DFT results

crystal, case, theory, remark, result
bare β-Si3N4(10-10), "surface N atom (bonded to 3 Si; 2.0 Å below the adsorbate-free surface's top heavy atom; N-Si 1.75 to 1.77 Å) beside intact adsorbed Hf(NMe2)4, coverage 0.76 per nm²", HSE06 ΔSCF on r²SCAN+rVV10 geometries, "its lab check passed, but had no case like this; at best metastable, as a reacted form is lower; a bond of the surface opens", binding energy E_b of the nitrogen 1s level with respect to the vacuum level of the surface without adsorbates (calibrated to one measured line) 403.38 eV; N 1s binding energy shift relative to the substrate peak -0.20 eV
AlN(101̄0) with one NH₂ on each surface Al atom and one H on each surface N atom, "surface N atom (bonded to 2 H and Al, and to Mo of the adsorbate; 0.1 Å above the adsorbate-free surface's top heavy atom) beside intact adsorbed MoO2Cl2, adsorption density 1.08 nm⁻²", r²SCAN ΔSCF on r²SCAN+rVV10 geometries, "its lab check passed, but had no case like this", binding energy E_b of the nitrogen 1s level with respect to the vacuum level of the surface without adsorbates (calibrated to one measured line) 402.21 eV; N 1s binding energy shift relative to the substrate peak 1.34 eV; initial-state term of ΔE_B(N 1s) relative to the substrate line 0.47 eV; final-state component of the N 1s CLS (referenced to the substrate line) 0.87 eV
clean GaN(101̄0), "surface N atom (bonded to 3 Ga, and to C of the adsorbate; level with the adsorbate-free surface's top heavy atom) beside intact adsorbed RuCp2, adsorption density 1.01 nm⁻²", HSE06 ΔSCF on r²SCAN+rVV10 geometries, "its lab check passed, but had no case like this; partly dissociated, with a bond stretched by over 18%", binding energy E_b of the nitrogen 1s level with respect to the vacuum level of the surface without adsorbates (calibrated to one measured line) 402.21 eV; N 1s binding energy shift relative to the substrate peak 0.42 eV
α-cristobalite SiO₂(101) surface with 4.9 single silanol groups per nm², "N atom (in C7H14HfN3; bonded to 2 H, N and Hf) of the adsorbed product of the step O-Hf(C5H5)(NMe2)2* + N2H4 → O-Hf(C5H5)(NMe2)(NHNH2)* + HNMe2 (earlier: HfCp(NMe2)3 binds at O-H and loses NMe2 as HNMe2), adsorption density 0.61 nm⁻²", r²SCAN ΔSCF on r²SCAN+rVV10 geometries, "its lab check passed, but had no case like this; the product may have lower forms", binding energy E_b of the nitrogen 1s level with respect to the vacuum level of the surface without adsorbates (calibrated to one measured line) 406.76 eV